First-principles data

binary-encounter-Bethe (BEB) theory on Hartree-Fock orbitals with an ωB97M-V threshold gives gaseous CuCl(NMe3) (name: chloro(trimethylamine)copper) (remark: not checked against measurements; its ionization threshold is unsure) a total electron-impact ionization cross section at 10 eV of 0.161 Å², a total electron-impact ionization cross section at 12 eV of 0.831 Å², a total electron-impact ionization cross section at 15 eV of 2.01 Å² and a total electron-impact ionization cross section at 20 eV of 4.86 Å².

binary-encounter-Bethe (BEB) theory on G0W0 levels//ωB97X-D3(BJ) predicts that gaseous BiI3 (name: bismuth triiodide) (remark: not checked against measurements) has a total electron-impact ionization cross section at 10 eV of 0.456 Å², a total electron-impact ionization cross section at 12 eV of 3.19 Å², a total electron-impact ionization cross section at 15 eV of 7.92 Å², a total electron-impact ionization cross section at 20 eV of 13.5 Å², a total electron-impact ionization cross section at 30 eV of 19.5 Å² and a total electron-impact ionization cross section at 50 eV of 22.2 Å².

binary-encounter-Bethe (BEB) theory on Hartree-Fock orbitals with an ωB97M-V threshold gives gaseous Zr(vinyl)4 (name: tetravinylzirconium) (remark: not checked against measurements) a total electron-impact ionization cross section at 10 eV of 0.219 Å² and a total electron-impact ionization cross section at 12 eV of 1.84 Å².

binary-encounter-Bethe (BEB) theory on G0W0 levels//ωB97X-D3(BJ) predicts that gaseous SI (name: sulfur monoiodide) (remark: not checked against measurements) has a total electron-impact ionization cross section at 10 eV of 0.192 Å², a total electron-impact ionization cross section at 12 eV of 0.923 Å², a total electron-impact ionization cross section at 15 eV of 2.68 Å², a total electron-impact ionization cross section at 20 eV of 5.04 Å², a total electron-impact ionization cross section at 30 eV of 7.80 Å² and a total electron-impact ionization cross section at 50 eV of 9.34 Å².

binary-encounter-Bethe (BEB) theory on G0W0 levels//ωB97X-D3(BJ) predicts that gaseous In(SiMe3)Cl2 (name: dichloro(trimethylsilyl)indium) (remark: not checked against measurements) has a total electron-impact ionization cross section at 10 eV of 0.0499 Å², a total electron-impact ionization cross section at 12 eV of 0.829 Å², a total electron-impact ionization cross section at 15 eV of 3.76 Å², a total electron-impact ionization cross section at 20 eV of 9.55 Å², a total electron-impact ionization cross section at 30 eV of 17.2 Å² and a total electron-impact ionization cross section at 50 eV of 23.0 Å².